Simulation summary

Formula  Space group  System  Theory  V/N [A^3/atom]
TaNbV3  Cm, No. 8  -  MS0  15.1
AlB4N5  I-4m2, No. 119  +2% [110] uniaxial strain  GFN1-xTB (tight binding)  7.0